First-principles data

Formula  Space group  System  Method  Formation energy of a 5 nm particle, from slabs that a learned potential alone relaxed [eV per atom]
Ba3(AsO4)2 (tribarium diarsenate)  R-3m  face: (0 0 1)  r2SCAN, with faces that PET-OMat relaxed and DFT didn't  -2.460